Simulation summary

additional O atom in a-Ru80P20, one simulation box, in the deepest energy well, surrounded by Ru at 1.92, 2.04, 2.05 and 2.10 Å by r2SCAN (remark: a most stable site has a host atom moved to another place, and a lower one may have been missed; a learned potential made the glass) → lowest of the three local vibrational mode (LVM) frequencies of O in the frozen host 401 cm^-1, intermediate of the three vibrational eigenfrequencies of the O atom in a static host 473 cm^-1, O vib. freq. (highest of 3, fixed host) 609 cm^-1
an extra O atom in amorphous Ni60Nb40, in one cell, at the highest saddle of the easiest endless path, with nearby atoms Nb 1.96, Ni 1.97, Nb 2.01, Ni 2.09, Nb 2.19 Å away by r2SCAN (remark: a learned potential made the glass; no mode is imaginary here, as the unstable one also moves the host) → lowest of the three local vibrational mode (LVM) frequencies of O in the frozen host 20 cm^-1, intermediate of the three vibrational eigenfrequencies of the O atom in a static host 328 cm^-1, O vib. freq. (highest of 3, fixed host) 678 cm^-1